compound  symmetry  case  functional  result  expt.
AsIMg2  R3m  biaxial ε_∥ = +1.5%, (0001) plane  PBEsol  lattice parameter a 4.486 angstrom; c lattice constant 21.91 angstrom; ρ 3.267 g/cm^3; ⟨d_NN⟩ 2.624 angstrom; shortest I–X distance (X in the first shell) 2.957 angstrom; distance from iodine to the furthest atom in its first coordination sphere 3.282 angstrom  -
layered LiNiO2  R-3m  -  PBE  lattice parameter a 2.896 angstrom; c lattice constant 14.20 angstrom; ρ 4.715 g/cm^3; ⟨d_NN⟩ 2.012 angstrom; shortest O–X distance (X in the first shell) 1.973 angstrom; distance from oxygen to the furthest atom in its first coordination sphere 2.130 angstrom  a = 2.878, c = 14.19 Å (α-NaFeO2 type), density = 4.8 g/cm³ (layered, theoretical (crystallographic) density)